First-principles data

GGA-PBEsol run on CrB-type CaSi, +0.8% biaxial strain in the (001) plane finished: longest Ca–neighbour distance in the first coordination sphere = 3.850 angstrom, lattice strain perpendicular to the (001) planes = -0.354 %